Computed values

## cubic CuZrF6 [Fm-3m]
r2SCAN+D3(BJ) results
enthalpy of formation: -3.1 eV atom⁻¹

## Sc4AuCu2Ga [R-3m]
DFT (r2SCAN) results
B$_0$: 99 GPa

## Y$_3$Ni$_3$Cd$_2$N$_2$ [R$\bar{3}$m]
DFT (r2SCAN) results
mean atomic volume: 17 Å³/atom

## oxammite (C$_2$H$_{10}$N$_2$O$_5$), P = 2 GPa
HSE06+D3(BJ) results
remark: without LO-TO splitting
highest phonon wavenumber at q = 0 (without LO–TO splitting): 3407 cm^-1

## RuPtP [F$\bar{4}$3m], ε$_{biax}$ = +0.5% in the (110) plane
rev-vdW-DF2 results
near-Fermi-level density of states (DOS, window half-width ≈ 0.2 eV): 0.351 states/eV per atom
Fermi velocity averaged over the Fermi surface: 8.272 10⁵ m/s

## TaNb$_3$As$_2$P$_2$ [Cm], ε$_{biax}$ = +2.25% in the (001) plane
r2SCAN+rVV10 results
strain energy per atom: 15.55 meV/atom
average in-plane normal stress (+ tensile, − compressive): 6.597 GPa

## NbPd$_2$Al [P6$_3$/mmc]
hybrid DFT (HSE06) results
remark: doubtful: it includes the strain energy of another functional's geometry
enthalpy of formation: -0.6 eV atom⁻¹

## Sr$_2$Ti$_2$Bi$_2$OF$_2$ [I4/mmm]
DFT (r2SCAN) results
near-Fermi-level density of states (DOS, window half-width ≈ 0.2 eV): 0.414 states/eV per atom

## HfZrMoTiO$_8$ [P222], uniaxial strain ε = -0.8% along [010]
hybrid DFT (HSE06) results
magnetic moment: 0.2 μ_B/atom

## Ge$_4$SSe$_2$Te [P4/mmm]
WC results
theoretical E$_{gap}$: 0.0 eV

## AuCd2 [Immm]
DFT-PBEsol results
near-Fermi-level density of states (DOS, window half-width ≈ 0.2 eV): 0.290 states/eV per atom
Fermi velocity averaged over the Fermi surface: 12.71 10⁵ m/s

## Sc2O3 [Pbca]
DFT-PBEsol results
electron band mass: 2.44 mₑ

## WRe$_2$S$_4$Se$_2$ [P$\bar{6}$m2]
DFT (LDA) results
remark: doubtful
magnetic moment: 0.0 μ_B/atom

## MgV2O5 [Cmcm], +1.2% uniaxial strain along [001]
DFT (r2SCAN) results
magnetic moment: 0.2 μ_B/atom

## ZrCu$_8$ [I4/mmm]
EAM (force field) results
remark: without LO-TO splitting
highest phonon wavenumber at q = 0 (without LO–TO splitting): 262 cm^-1

## Co$_3$Ni$_2$ [P4/mmm], ε$_{biax}$ = +1.5% in the (110) plane
DFT (r2SCAN) results
magnetic moment: 1.4 μ_B/atom
measured: unstrained Co0.6Ni0.4 (alloy, Fm-3m): saturation moment per atom 1.33 μB

## K$_2$ScH$_5$ [P4/mmm]
hybrid DFT (HSE06) results
mean atomic volume: 20 Å³/atom

## RbCuInF6 [P312]
DFT (LDA) results
magnetic moment: 0.1 μ_B/atom

## TaSe$_2$ [P4$_2$/mnm]
hybrid DFT (HSE06) results
theoretical E$_{gap}$: 0.0 eV
measured: TaSe2 (2H, P63/mmc): band gap 0 eV (a metal, no gap)

## PbMgAsO4F [C2/c]
SevenNet-0 (machine-learned potential) results
enthalpy of formation: -2.0 eV atom⁻¹

## In$_2$Si$_2$O$_7$ [C2/m]
DD-PBE0 results
theoretical E$_{gap}$: 5.9 eV

## C9H7As3 [P-1], at 1 GPa
rVV10 results
remark: without LO-TO splitting
highest phonon wavenumber at q = 0 (without LO–TO splitting): 3124 cm^-1

## LaMoN$_3$ [P2$_1$/m], ε$_{biax}$ = +1% in the (001) plane
GAM results
remark: doubtful
harmonic mean of the directional hole effective masses: 1.714 mₑ

## AuIn$_2$SnBi [P3m1], ε$_{biax}$ = -1.5% in the (0001) plane
hybrid DFT (HSE06) results
theoretical E$_{gap}$: 0.0 eV